CaV2O5 (space group Pmmn) was studied in r²SCAN+U, where its volumetric mass density equals 3.69 g cm⁻³ and its formation energy ΔEcp relative to the most competing phases equals -16 meV/atom.
Within r2SCAN, pyrite-type MgSe2 (space group Pa-3) is found to have a computed Eg (direct) of 2.18 eV.
a hexagonal FeGe(0001) slab was studied in r2SCAN, where its work function Φ equals 5.04 eV.
Within r²SCAN+D3, a Rb2Te2(11-20) slab (space group No. 189) (remark: may be polar) is found to have an E_surf of 0.31 J/m2.
Within r²SCAN, with independent particles, Y2CoSn6 (space group Cmmm) is found to have an extinction coefficient κ of the film at a wavelength of 248 nm of 2.64 and a n_film(248 nm) of 1.55.
Within the bands' velocities (r²SCAN, with PBEsol's spin-orbit correction), KNa8Tl4 (space group No. 139) is found to have a plasma frequency ωp (r²SCAN, with any spin-orbit correction) of 3.83 eV.
Within r²SCAN+U+rVV10, MnFeCl4 (space group No. 166) (remark: the magnetic order is undecided) is found to have a net magnetic moment μ of 0.17 μ_B/atom.
ZnAlAsS (space group No. 160) was studied in r2SCAN, where its phonon thermal conductivity κph in the direction where it is highest, from the Boltzmann equation with r2SCAN at room temperature equals 17.56 W/mK.
Within r2SCAN, the (100) surface of SrSc2O4 (space group Pnma) is found to have an E_surf of 1.21 J/m2.
a LiAsF6·H2O(1 2 1) slab (space group No. 74) was studied in r²SCAN+rVV10, where its IP equals 8.45 eV.
PbZr2O6 (space group No. 162) was studied in HSE06, where its computed band gap equals 2.78 eV.
a Sc4In2O9(0001) slab (space group No. 165) was studied in r2SCAN, where its E_surf equals 1.54 J/m2.